DFT results

Within r2SCAN on r2SCAN+rVV10 geometries, an O atom (in C4H12NO3Si; bonded to 2 O) of the adsorbed product of the step O-SiMe2(NMe2)* + O3 → O-SiMe(NMe2)(CH2-OOOH)* (earlier: SiMe2(NMe2)2 binds at O-H and loses NMe2 as HNMe2) on (101) surface of α-cristobalite SiO2 with a single-silanol density of 4.9 nm⁻² (adsorbate coverage of 0.61 per nm²) (remark: the product may have lower forms; less sure, as electrons probably drifted into a level that the hole pulls down) is found to have a net Bader charge of the core-ionized oxygen atom, core-hole charge included of 0.01 e and a change in adsorbate Bader electron population from the ground state to the core-hole state (overestimates electron transfer) of 0.10. A surface O atom (bonded to 3 Hf, and to Hf of the adsorbate; 1.3 Å below the adsorbate-free surface's top heavy atom) beside intact adsorbed HfF4 on hydroxylated monoclinic HfO2(-111), with 2.3 terminal OH and 2.3 bridging OH per nm² (coverage 0.76 per nm²) was studied in r2SCAN on r2SCAN+rVV10 geometries, where its ground-state partial charge on O from Bader analysis equals -1.36 e and its net Bader charge of the core-ionized oxygen atom, core-hole charge included equals -0.82 e.